anhydrite (CaSO4) / r2SCAN0 / formation energy: -2.44 eV/atom [measured: formation enthalpy = -1418 kJ/mol (298 K)]
Sr2CuO3 (Immm) / r2SCAN+rVV10 / largest atomic moment: 0.46 μB / magnetisation: 0.00 T / lead of parallel spins over the best other order: -74 meV per magnetic atom [measured: ordered moment = 0.06 μB (for Cu)]
TlScSe2 (P63/mmc) / r2SCAN / volume: 26.4 Å³/atom
Ni3Sn (P63/mmc) / r2SCAN / shear modulus: 74 GPa / Young's modulus: 197 GPa
Tl2HgSnS4 (I-42m) / r2SCAN+rVV10 / magnetic moment: 0.00 μB/atom
Ta4NiP2 (Cmcm) / r2SCAN / volume: 15.0 Å³/atom
Ir3SbS4 (Cc) / r2SCAN+rVV10 / formation energy: -0.46 eV/atom
Hg4CdO5 (C2) / HSE06+D3 / calculated band gap: 1.60 eV